Relaxed structures from a DFT study of PtAl2 (Fm-3m); fluorite-type structure, in tension along [210]

They can include metastable forms, forms that only their symmetry keeps from distorting, and reference structures, such as a clean host or a free molecule. Many lattices were held, and may come from another functional.

The crystal (PtAl2), relaxed in r2SCAN with its tensile strain held at 1% and its other strains free:
{"group": "C2/m", "cell": {"a": 5.89, "b": 5.873, "c": 4.169, "beta": 134.47}, "sites": [["Al", "4h", 0, 0.2512, 0.5], ["Pt", "2a", 0, 0, 0]]}

The crystal (PtAl2), relaxed in r2SCAN with its tensile strain held at 2.5% and its other strains free:
{"group": "C2/m", "cell": {"a": 5.872, "b": 5.839, "c": 4.166, "beta": 133.64}, "sites": [["Al", "4h", 0, 0.2528, 0.5], ["Pt", "2a", 0, 0, 0]]}

The crystal (PtAl2), relaxed in r2SCAN with its tensile strain held at 5% and its other strains free:
{"group": "C2/m", "cell": {"a": 5.831, "b": 5.787, "c": 4.167, "beta": 132.24}, "sites": [["Al", "4h", 0, 0.2546, 0.5], ["Pt", "2a", 0, 0, 0]]}

The crystal (PtAl2), relaxed in r2SCAN with its tensile strain held at 7.5% and its other strains free:
{"group": "C2/m", "cell": {"a": 5.786, "b": 5.736, "c": 4.178, "beta": 130.86}, "sites": [["Al", "4h", 0, 0.2556, 0.5], ["Pt", "2a", 0, 0, 0]]}

The crystal (PtAl2), relaxed in r2SCAN with its tensile strain held at 10% and its other strains free:
{"group": "C2/m", "cell": {"a": 5.738, "b": 5.679, "c": 4.199, "beta": 129.51}, "sites": [["Al", "4h", 0, 0.2561, 0.5], ["Pt", "2a", 0, 0, 0]]}

The crystal (PtAl2), relaxed in r2SCAN with its tensile strain held at 12.5% and its other strains free:
{"group": "C2/m", "cell": {"a": 5.689, "b": 5.62, "c": 4.228, "beta": 128.22}, "sites": [["Al", "4h", 0, 0.256, 0.5], ["Pt", "2a", 0, 0, 0]]}

The crystal (PtAl2), relaxed in r2SCAN with its tensile strain held at 15% and its other strains free:
{"group": "C2/m", "cell": {"a": 5.65, "b": 5.574, "c": 4.248, "beta": 126.91}, "sites": [["Al", "4h", 0, 0.2564, 0.5], ["Pt", "2a", 0, 0, 0]]}

The crystal (PtAl2), relaxed in r2SCAN with its tensile strain held at 17.5% and its other strains free:
{"group": "C2/m", "cell": {"a": 5.622, "b": 5.537, "c": 4.268, "beta": 125.66}, "sites": [["Al", "4h", 0, 0.2561, 0.5], ["Pt", "2a", 0, 0, 0]]}

The crystal (PtAl2), relaxed in r2SCAN with its tensile strain held at 20% and its other strains free:
{"group": "C2/m", "cell": {"a": 5.598, "b": 5.5, "c": 4.293, "beta": 124.46}, "sites": [["Al", "4h", 0, 0.2557, 0.5], ["Pt", "2a", 0, 0, 0]]}

The crystal (PtAl2), relaxed in r2SCAN with its tensile strain held at 22.5% and its other strains free:
{"group": "C2/m", "cell": {"a": 5.578, "b": 5.471, "c": 4.31, "beta": 123.23}, "sites": [["Al", "4h", 0, 0.2553, 0.5], ["Pt", "2a", 0, 0, 0]]}

The crystal (PtAl2), relaxed in r2SCAN with its tensile strain held at 25% and its other strains free:
{"group": "C2/m", "cell": {"a": 5.57, "b": 5.448, "c": 4.319, "beta": 121.98}, "sites": [["Al", "4h", 0, 0.2551, 0.5], ["Pt", "2a", 0, 0, 0]]}

The crystal (PtAl2), relaxed in r2SCAN with its tensile strain held at 27.5% and its other strains free:
{"group": "C2/m", "cell": {"a": 5.576, "b": 5.432, "c": 4.328, "beta": 120.81}, "sites": [["Al", "4h", 0, 0.2544, 0.5], ["Pt", "2a", 0, 0, 0]]}

The crystal (PtAl2), relaxed in r2SCAN with its tensile strain held at 30% and its other strains free:
{"group": "C2/m", "cell": {"a": 5.571, "b": 5.415, "c": 4.333, "beta": 119.54}, "sites": [["Al", "4h", 0, 0.2544, 0.5], ["Pt", "2a", 0, 0, 0]]}

The crystal (PtAl2), relaxed in r2SCAN with its tensile strain held at 35% and its other strains free:
{"group": "C2/m", "cell": {"a": 5.613, "b": 5.386, "c": 4.327, "beta": 117.15}, "sites": [["Al", "4h", 0, 0.2536, 0.5], ["Pt", "2a", 0, 0, 0]]}

The crystal (PtAl2), relaxed in r2SCAN with its tensile strain held at 37.5% and its other strains free:
{"group": "C2/m", "cell": {"a": 5.663, "b": 5.381, "c": 4.301, "beta": 115.94}, "sites": [["Al", "4h", 0, 0.254, 0.5], ["Pt", "2a", 0, 0, 0]]}

The crystal (PtAl2), relaxed in r2SCAN with its tensile strain held at 32.5% and its other strains free:
{"group": "C2/m", "cell": {"a": 5.584, "b": 5.397, "c": 4.337, "beta": 118.37}, "sites": [["Al", "4h", 0, 0.2538, 0.5], ["Pt", "2a", 0, 0, 0]]}

The crystal (PtAl2), relaxed in PBEsol with its tensile strain held at 1% and its other strains free:
{"group": "C2/m", "cell": {"a": 5.887, "b": 5.87, "c": 4.167, "beta": 134.47}, "sites": [["Al", "4h", 0, 0.2512, 0.5], ["Pt", "2a", 0, 0, 0]]}

The crystal (PtAl2), relaxed in PBEsol with its tensile strain held at 2.5% and its other strains free:
{"group": "C2/m", "cell": {"a": 5.869, "b": 5.835, "c": 4.163, "beta": 133.64}, "sites": [["Al", "4h", 0, 0.2528, 0.5], ["Pt", "2a", 0, 0, 0]]}

The crystal (PtAl2), relaxed in PBEsol with its tensile strain held at 5% and its other strains free:
{"group": "C2/m", "cell": {"a": 5.828, "b": 5.784, "c": 4.164, "beta": 132.23}, "sites": [["Al", "4h", 0, 0.2547, 0.5], ["Pt", "2a", 0, 0, 0]]}

The crystal (PtAl2), relaxed in PBEsol with its tensile strain held at 7.5% and its other strains free:
{"group": "C2/m", "cell": {"a": 5.783, "b": 5.733, "c": 4.175, "beta": 130.85}, "sites": [["Al", "4h", 0, 0.2558, 0.5], ["Pt", "2a", 0, 0, 0]]}

The crystal (PtAl2), relaxed in PBEsol with its tensile strain held at 10% and its other strains free:
{"group": "C2/m", "cell": {"a": 5.732, "b": 5.673, "c": 4.197, "beta": 129.5}, "sites": [["Al", "4h", 0, 0.2562, 0.5], ["Pt", "2a", 0, 0, 0]]}

The crystal (PtAl2), relaxed in PBEsol with its tensile strain held at 12.5% and its other strains free:
{"group": "C2/m", "cell": {"a": 5.679, "b": 5.617, "c": 4.221, "beta": 128.14}, "sites": [["Al", "4h", 0, 0.2564, 0.5], ["Pt", "2a", 0, 0, 0]]}

The crystal (PtAl2), relaxed in PBEsol with its tensile strain held at 15% and its other strains free:
{"group": "C2/m", "cell": {"a": 5.639, "b": 5.57, "c": 4.239, "beta": 126.82}, "sites": [["Al", "4h", 0, 0.2566, 0.5], ["Pt", "2a", 0, 0, 0]]}

The crystal (PtAl2), relaxed in PBEsol with its tensile strain held at 17.5% and its other strains free:
{"group": "C2/m", "cell": {"a": 5.61, "b": 5.53, "c": 4.262, "beta": 125.58}, "sites": [["Al", "4h", 0, 0.2564, 0.5], ["Pt", "2a", 0, 0, 0]]}

The crystal (PtAl2), relaxed in PBEsol with its tensile strain held at 20% and its other strains free:
{"group": "C2/m", "cell": {"a": 5.587, "b": 5.492, "c": 4.289, "beta": 124.4}, "sites": [["Al", "4h", 0, 0.2559, 0.5], ["Pt", "2a", 0, 0, 0]]}

The crystal (PtAl2), relaxed in PBEsol with its tensile strain held at 22.5% and its other strains free:
{"group": "C2/m", "cell": {"a": 5.565, "b": 5.463, "c": 4.304, "beta": 123.14}, "sites": [["Al", "4h", 0, 0.2557, 0.5], ["Pt", "2a", 0, 0, 0]]}

The crystal (PtAl2), relaxed in PBEsol with its tensile strain held at 25% and its other strains free:
{"group": "C2/m", "cell": {"a": 5.554, "b": 5.438, "c": 4.313, "beta": 121.88}, "sites": [["Al", "4h", 0, 0.2555, 0.5], ["Pt", "2a", 0, 0, 0]]}

The crystal (PtAl2), relaxed in PBEsol with its tensile strain held at 27.5% and its other strains free:
{"group": "C2/m", "cell": {"a": 5.559, "b": 5.425, "c": 4.315, "beta": 120.65}, "sites": [["Al", "4h", 0, 0.2552, 0.5], ["Pt", "2a", 0, 0, 0]]}

The crystal (PtAl2), relaxed in PBEsol with its tensile strain held at 30% and its other strains free:
{"group": "C2/m", "cell": {"a": 5.563, "b": 5.41, "c": 4.322, "beta": 119.44}, "sites": [["Al", "4h", 0, 0.2548, 0.5], ["Pt", "2a", 0, 0, 0]]}

The crystal (PtAl2), relaxed in PBEsol with its tensile strain held at 35% and its other strains free:
{"group": "C2/m", "cell": {"a": 5.604, "b": 5.386, "c": 4.302, "beta": 116.92}, "sites": [["Al", "4h", 0, 0.2549, 0.5], ["Pt", "2a", 0, 0, 0]]}

The crystal (PtAl2), relaxed in PBEsol with its tensile strain held at 32.5% and its other strains free:
{"group": "C2/m", "cell": {"a": 5.575, "b": 5.395, "c": 4.318, "beta": 118.19}, "sites": [["Al", "4h", 0, 0.2547, 0.5], ["Pt", "2a", 0, 0, 0]]}

The crystal (PtAl2), relaxed in PBEsol with its tensile strain held at 37.5% and its other strains free:
{"group": "C2/m", "cell": {"a": 5.659, "b": 5.39, "c": 4.265, "beta": 115.64}, "sites": [["Al", "4h", 0, 0.2559, 0.5], ["Pt", "2a", 0, 0, 0]]}

The crystal (PtAl2), relaxed in RPBE with its tensile strain held at 1% and its other strains free:
{"group": "C2/m", "cell": {"a": 5.968, "b": 5.95, "c": 4.225, "beta": 134.47}, "sites": [["Al", "4h", 0, 0.2511, 0.5], ["Pt", "2a", 0, 0, 0]]}

The crystal (PtAl2), relaxed in RPBE with its tensile strain held at 2.5% and its other strains free:
{"group": "C2/m", "cell": {"a": 5.949, "b": 5.913, "c": 4.223, "beta": 133.65}, "sites": [["Al", "4h", 0, 0.2527, 0.5], ["Pt", "2a", 0, 0, 0]]}

The crystal (PtAl2), relaxed in RPBE with its tensile strain held at 5% and its other strains free:
{"group": "C2/m", "cell": {"a": 5.906, "b": 5.86, "c": 4.224, "beta": 132.24}, "sites": [["Al", "4h", 0, 0.2546, 0.5], ["Pt", "2a", 0, 0, 0]]}

The crystal (PtAl2), relaxed in RPBE with its tensile strain held at 7.5% and its other strains free:
{"group": "C2/m", "cell": {"a": 5.859, "b": 5.805, "c": 4.241, "beta": 130.88}, "sites": [["Al", "4h", 0, 0.2555, 0.5], ["Pt", "2a", 0, 0, 0]]}

The crystal (PtAl2), relaxed in RPBE with its tensile strain held at 10% and its other strains free:
{"group": "C2/m", "cell": {"a": 5.808, "b": 5.745, "c": 4.265, "beta": 129.54}, "sites": [["Al", "4h", 0, 0.2558, 0.5], ["Pt", "2a", 0, 0, 0]]}

The crystal (PtAl2), relaxed in RPBE with its tensile strain held at 12.5% and its other strains free:
{"group": "C2/m", "cell": {"a": 5.759, "b": 5.692, "c": 4.286, "beta": 128.2}, "sites": [["Al", "4h", 0, 0.256, 0.5], ["Pt", "2a", 0, 0, 0]]}

The crystal (PtAl2), relaxed in RPBE with its tensile strain held at 15% and its other strains free:
{"group": "C2/m", "cell": {"a": 5.72, "b": 5.644, "c": 4.306, "beta": 126.9}, "sites": [["Al", "4h", 0, 0.2563, 0.5], ["Pt", "2a", 0, 0, 0]]}

The crystal (PtAl2), relaxed in RPBE with its tensile strain held at 17.5% and its other strains free:
{"group": "C2/m", "cell": {"a": 5.69, "b": 5.603, "c": 4.33, "beta": 125.67}, "sites": [["Al", "4h", 0, 0.2561, 0.5], ["Pt", "2a", 0, 0, 0]]}

The crystal (PtAl2), relaxed in RPBE with its tensile strain held at 20% and its other strains free:
{"group": "C2/m", "cell": {"a": 5.666, "b": 5.566, "c": 4.358, "beta": 124.49}, "sites": [["Al", "4h", 0, 0.2555, 0.5], ["Pt", "2a", 0, 0, 0]]}

The crystal (PtAl2), relaxed in RPBE with its tensile strain held at 22.5% and its other strains free:
{"group": "C2/m", "cell": {"a": 5.648, "b": 5.537, "c": 4.373, "beta": 123.25}, "sites": [["Al", "4h", 0, 0.2553, 0.5], ["Pt", "2a", 0, 0, 0]]}

The crystal (PtAl2), relaxed in RPBE with its tensile strain held at 25% and its other strains free:
{"group": "C2/m", "cell": {"a": 5.639, "b": 5.512, "c": 4.383, "beta": 122.01}, "sites": [["Al", "4h", 0, 0.2551, 0.5], ["Pt", "2a", 0, 0, 0]]}

The crystal (PtAl2), relaxed in RPBE with its tensile strain held at 27.5% and its other strains free:
{"group": "C2/m", "cell": {"a": 5.648, "b": 5.5, "c": 4.385, "beta": 120.8}, "sites": [["Al", "4h", 0, 0.2548, 0.5], ["Pt", "2a", 0, 0, 0]]}

The crystal (PtAl2), relaxed in RPBE with its tensile strain held at 30% and its other strains free:
{"group": "C2/m", "cell": {"a": 5.653, "b": 5.484, "c": 4.39, "beta": 119.59}, "sites": [["Al", "4h", 0, 0.2544, 0.5], ["Pt", "2a", 0, 0, 0]]}

The crystal (PtAl2), relaxed in RPBE with its tensile strain held at 35% and its other strains free:
{"group": "C2/m", "cell": {"a": 5.709, "b": 5.461, "c": 4.366, "beta": 117.13}, "sites": [["Al", "4h", 0, 0.2547, 0.5], ["Pt", "2a", 0, 0, 0]]}

The crystal (PtAl2), relaxed in RPBE with its tensile strain held at 32.5% and its other strains free:
{"group": "C2/m", "cell": {"a": 5.672, "b": 5.469, "c": 4.384, "beta": 118.36}, "sites": [["Al", "4h", 0, 0.2544, 0.5], ["Pt", "2a", 0, 0, 0]]}
